Calculated properties

## LiGe2N3 (Cmc2_1)
r²SCAN results
average volume per atom: 11 A^3/atom